Simulation summary

1. NbMo3O11 [Cm]: r2SCAN+rVV10 mass density 4.48 g/cc, energy relative to competing phases 24 meV per atom, crystal binding energy relative to isolated atoms 6.02 eV per atom, DOS at the Fermi level 0.17 per eV per atom
2. RaCu$_2$ThS$_4$ (100) surface [Cm]: r2SCAN (remark: may be polar) E$_{surf}$ 0.36 J m⁻²